Calculated properties

crystal  space group  theory  remark  result
tetragonal SrAc₂S₂F₄  I4/mmm  r2SCAN+rVV10  -  calculated band-gap energy 2.60 eV
orthorhombic CuAuThTe₃  Cmcm  HSE06  -  calculated band-gap energy 0.22 eV
cubic AcAu₃  Fm3̄m  r2SCAN  -  theoretical density 14.11 g/cm3; E_compound − E_competing phases 110 meV atom⁻¹; cohesive energy per atom 4.13 eV per atom; total density of states (TDOS) at E_F 0.20 per eV per atom
trigonal Li₂AgCl₃  P3̄m1  PBEsol  -  PBEsol percentage of the other modes' thermal expansion cancelled at 300 K by phonons that stiffen on expansion 5 %; PBEsol adiabatic pressure derivative of temperature (∂T/∂p)_S at 300 K 16.4 K/GPa
ordered inverse spinel Zn₂TiO₄  -  at 0 K, r2SCAN  -  maximum clamped Pockels coefficient r^S 0.29 pm/V; maximum clamped electro-optic figure of merit n³r 3.1 pm/V; highest ratio of constant-strain n³r to relative permittivity along the field 0.15 pm/V
orthorhombic BaPbBr₃Cl  Pmn2₁  r2SCAN  -  theoretical density 5.46 g/cm3; E_compound − E_competing phases 20 meV atom⁻¹; cohesive energy per atom 3.60 eV per atom
tetragonal YSe₂  P4/nmm  optB86b-vdW  -  ΔE_f -1.67 eV per atom
L12 TiPt3  Pm-3m  r2SCAN  -  r2SCAN square-wire resistivity ρ (w = 8 nm, T = 300 K) 50.8 μΩ-cm
orthorhombic Ir₄ZnB₃  Pmmm  r2SCAN  -  theoretical density 15.66 g/cm3; E_compound − E_competing phases 3 meV atom⁻¹; cohesive energy per atom 6.37 eV per atom; total density of states (TDOS) at E_F 0.27 per eV per atom
tetragonal Cs₂AlH₅  I4mm  r2SCAN  -  ΔE_f -0.32 eV per atom
tetragonal La₄Pt₂Au  I4̄2d  r2SCAN  -  Fermi speed 1.56 10⁵ m/s
monoclinic BaLu₂F₈  C2/m  HSE06  -  calculated direct band gap 9.60 eV
alpha-ZrNCl  -  r2SCAN  or more  largest principal value of the conduction-band effective mass tensor 50 m0; m_h* along the heaviest direction 50 m0
trigonal MgMn₂As₂  P3̄m1  r2SCAN+rVV10  -  maximum on-site magnetic moment 3.97 μB; J_s 0.00 T; energy of the lowest non-ferromagnetic order relative to the ferromagnetic state -355.1 meV per magnetic atom
ThRhBi  F-43m  r2SCAN+rVV10  -  average electron effective mass 0.28 m0
hexagonal NaMgBi  P6₃mc  r2SCAN+rVV10  -  V/N 27.5 Å3/atom